- titanium digermanide (space group P6222, No. 180): r²SCAN DOS within ~0.2 eV of E_F 0.431 states/eV per atom
- AlW8 (space group I4/mmm): r²SCAN density 17.47 g cm⁻³, mean nearest-neighbour distance 2.707 angstrom, unit-cell parameter a 9.502 angstrom, c lattice constant 3.154 angstrom, average distance from the Al site to its 8 nearest neighbors 2.768 angstrom
- Al2B2P3Sb (space group P3m1, No. 156): HISS+SOC computed band-gap energy 0.00 eV
- hafnium titanate (space group Pm, No. 6), in the HfZrO4 lattice: QSGW computed band-gap energy 4.60 eV [observed: HfTiO4 (orthorhombic, Pbcn): optical gap = 3.42 eV (film, annealed, indirect allowed transition, XPS Hf:Ti 0.38:0.62, optical absorption)]
- cubic perovskite cesium manganese trichloride, biaxially strained by +1.5% in the (001) plane: PBEsol+DMFT largest lasting magnetic moment of any d shell in the paramagnetic regime 4.851 Bohr magnetons, maximum instantaneous local moment of a d shell 4.866 Bohr magnetons
- Zr2TiPd2Ni2As4 (space group Pm, No. 6), biaxially strained by +3% in the (001) plane: r²SCAN longest Ni–neighbour distance in the first coordination sphere 2.864 angstrom, out-of-plane strain ε_⊥ for the (001) orientation -2.275 %
- Cu3IrAl8 (space group Pm-3m, No. 221): r²SCAN DOS within ~0.4 eV of E_F 0.379 states/eV per atom, shear modulus (VRH average) 52.96 GPa, VRH-averaged elastic modulus E 137.4 GPa, single-crystal elastic constant C11 166.5 GPa, single-crystal elastic constant C12 86.46 GPa, single-crystal elastic constant C44 63.90 GPa
- Lu2Ni2O7 (space group Fd-3m, No. 227): AM05 (remark: doubtful: it includes the strain energy of another functional's geometry) formation energy from the elements -2.07 eV per atom
- Co2PdAl4 (space group Imm2, No. 44): r2SCAN+rVV10 (remark: doubtful: it includes the strain energy of another functional's geometry) formation energy from the elements -0.29 eV per atom
- ZrPtS4 (space group P2/m, No. 10): r2SCAN+D3(BJ) mean atomic volume 20.6 Å3/atom
- PdTeI2 (space group P21/m, No. 11): r2SCAN+D3(BJ) (remark: doubtful: this method may have relaxed the cell to another structure than the given one) computed band-gap energy 0.00 eV
- C6H6N2O2S (space group P-1, No. 2): MACE-MPA-0+D3(BJ) (machine-learned potential) formation energy from the elements -0.28 eV per atom
- ScMgAg2Au3 (space group C2): r²SCAN DOS within ~0.2 eV of E_F 0.419 states/eV per atom, shear modulus (VRH average) 26.13 GPa, VRH-averaged elastic modulus E 72.56 GPa, VRH Poisson's ratio 0.389, longitudinal wave velocity of the polycrystalline aggregate 3.565 km/s, shear sound speed (polycrystalline) 1.523 km/s
- CuSnGeO5 (space group C2/c, No. 15): vdW-DF-cx computed band-gap energy 0.23 eV
- I2Br (space group C2), -1% uniaxial strain along [100]: rev-vdW-DF2 m_e* 0.71 m_e
- DyCsSe2 (space group R-3m, No. 166): PBEsol+U+SOC net magnetization 1.22 μ_B/atom